First-principles data

* unsupported 8-cation-layer (011) slab cleaved from ferroelectric o-ZrO$_{2}$ (Pca21), polar axis ∥ c, double-sided H$_{2}$O adsorption at 1 per 38 Å² per face: LDA on r²SCAN+rVV10 geometries (remark: not checked against measurements) energy of the uncleaved crystal above the bulk monoclinic phase (space group P21/c) 40.1 meV per cation
* vacuum-separated Hf$_{0.5}$Zr$_{0.5}$O$_{2}$ (001) slab containing 6 cation planes and constructed from the tetragonal structure (space group P42/nmc), indexed on a 3.6 × 3.6 × 5.2 Å cell, Hf and Zr in alternate planes, with 1 × (3 O replaced by 2 N) on each face per 26 Å² cell: r²SCAN+rVV10 (remark: not checked against measurements) energy of the uncleaved crystal above the bulk monoclinic phase (space group P21/c) 94.5 meV per cation
* vacuum-separated HfO$_{2}$ (001) slab containing 2 cation planes and constructed from the tetragonal structure (space group P42/nmc), indices based on a 3.6 × 3.6 × 5.2 Å unit cell, F substituted for 2 O per 25 Å² on each face, 2 F per O removed: one-shot HSE06 on r²SCAN+rVV10 orbitals and geometries (remark: not checked against measurements) energy of the uncleaved crystal above the bulk monoclinic phase (space group P21/c) 155.5 meV per cation